Computed values

Within GGA-PBE, rhombohedral ScTlCaN<sub>2</sub> (space group R3m) (remark: doubtful: it includes the strain energy of another functional's geometry) is found to have a formation energy from the elements of -0.8 eV/atom. monoclinic HfVS<sub>4</sub> (space group C2/m) was studied in LDA (remark: doubtful), where its formation energy from the elements equals -1.3 eV/atom. Within vdW-DF-cx, monoclinic LuLaK<sub>2</sub>Te<sub>4</sub> (space group C2/m) (remark: doubtful: it includes the strain energy of another functional's geometry) is found to have a formation energy from the elements of -1.4 eV/atom. Within GGA-PBE, orthorhombic AgTa<sub>2</sub> (space group Cmmm) is found to have a formation energy from the elements of 0.3 eV/atom. Within PBE+U, orthorhombic CoPtKF<sub>5</sub> (space group Imma) is found to have a formation energy from the elements of -2.2 eV/atom. monoclinic Fe<sub>2</sub>Mn (space group C2/m) was studied in LDA (remark: doubtful: it includes the strain energy of another functional's geometry), where its formation energy from the elements equals 0.0 eV/atom. trigonal BiSbSe<sub>2</sub> (space group P3m1) was studied in PET-MAD-S 1.6 (machine-learned potential) (remark: doubtful: it includes the strain energy of another functional's geometry), where its formation energy from the elements equals -0.3 eV/atom. A 2D sheet of ReWS<sub>4</sub> was studied in PET-MAD-S 1.6 (machine-learned potential), where its formation energy from the elements equals -0.7 eV/atom. Within LDA, rhombohedral IrTiO<sub>3</sub> (space group R3) (remark: doubtful: it includes the strain energy of another functional's geometry) is found to have a formation energy from the elements of -2.0 eV/atom. Within GGA-PBE, monoclinic Cd<sub>3</sub>S<sub>3</sub>O<sub>10</sub> (space group P2<sub>1</sub>) (remark: doubtful: it includes the strain energy of another functional's geometry) is found to have a formation energy from the elements of -1.2 eV/atom. trigonal Ge<sub>2</sub>Sb<sub>2</sub>Se<sub>5</sub> (space group P-3m1) was studied in LDA, where its formation energy from the elements equals -0.2 eV/atom. Within LDA, orthorhombic AuInS (space group Cmme) is found to have a formation energy from the elements of 0.0 eV/atom. tetragonal MnYSi (space group P4/nmm) was studied in r²SCAN (remark: doubtful: it includes the strain energy of another functional's geometry), where its formation energy from the elements equals -0.6 eV/atom. hexagonal AuAgSr<sub>2</sub>P<sub>2</sub> (space group P-6m2) was studied in optB88-vdW (remark: doubtful: it includes the strain energy of another functional's geometry), where its formation energy from the elements equals -0.9 eV/atom. tetragonal TiZrSr<sub>2</sub>O<sub>6</sub> (space group I4/m) was studied in GGA-PBE, where its formation energy from the elements equals -3.3 eV/atom. Within PET-MAD-S 1.6 (machine-learned potential), cubic Al<sub>3</sub>S<sub>4</sub> (space group Fd-3m) is found to have a formation energy from the elements of -1.1 eV/atom. rhombohedral ordered AlSe<sub>0.5</sub>S<sub>0.5</sub> (space group R3m) was studied in LDA, where its formation energy from the elements equals -0.8 eV/atom. Within GGA-PBEsol, FeNiZnPb (space group P4mm) is found to have a formation energy from the elements of 0.3 eV/atom. Within vdW-DF-C09, cubic perovskite lead metastannate (space group Pm-3m) is found to have a formation energy from the elements of -1.5 eV/atom. orthorhombic HgCsSe (space group Cmcm) was studied in MACE-MPA-0 (machine-learned potential) (remark: doubtful: it relaxed to a cell whose proportions differ from the given one's by over 8%), where its formation energy from the elements equals -0.5 eV/atom. GeZrO4 (space group R-3m) was studied in SevenNet-0+D3(BJ) (machine-learned potential), where its formation energy from the elements equals -2.3 eV/atom. Within MACE-MPA-0 (machine-learned potential), orthorhombic ZrHfSrBaO<sub>6</sub> (space group Pmmm) is found to have a formation energy from the elements of -3.4 eV/atom. Within PET-MAD-S 1.6 (machine-learned potential), trigonal Ga<sub>2</sub>NAs (space group P3m1) is found to have a formation energy from the elements of -0.2 eV/atom. Within r²SCAN, triclinic Ga<sub>4</sub>PAsSb<sub>2</sub> (space group P1) (P1 configuration, 58% heteroatomic pairs) (remark: doubtful: it includes the strain energy of another functional's geometry) is found to have a formation energy from the elements of -0.3 eV/atom. cubic silver sulfide (space group Pn-3m) was studied in PET-OMAD-S (machine-learned potential), where its formation energy from the elements equals 0.0 eV/atom. As measured, Ag2S (α) has a formation enthalpy of -32.59 kJ/mol (298.15 K). cubic SnRbCsI<sub>6</sub> (space group F-43m) was studied in PBE+D3(BJ), where its formation energy from the elements equals -1.2 eV/atom. Within LDA, tetragonal Sn<sub>2</sub>CaSrO<sub>6</sub> (space group P4/mmm) (remark: doubtful: it includes the strain energy of another functional's geometry) is found to have a formation energy from the elements of -2.5 eV/atom. Within GGA-PBEsol, Zn2SSe (space group R3m) is found to have a formation energy from the elements of -0.7 eV/atom. Within GGA-PBEsol, monoclinic Al<sub>2</sub>TaTi (space group C2/m) (remark: doubtful: it includes the strain energy of another functional's geometry) is found to have a formation energy from the elements of -0.3 eV/atom. Within revPBE, tetragonal ordered In<sub>0.8</sub>Al<sub>0.2</sub>N (space group I4/mmm) is found to have a formation energy from the elements of 0.1 eV/atom. Within RPBE+D3, rhombohedral InBSb<sub>2</sub> (space group R3m) is found to have a formation energy from the elements of 0.4 eV/atom. trigonal AlInScN<sub>3</sub> (space group P3m1) (P3m1 configuration, 17% heteroatomic pairs) was studied in GGA-PBEsol, where its formation energy from the elements equals -1.0 eV/atom.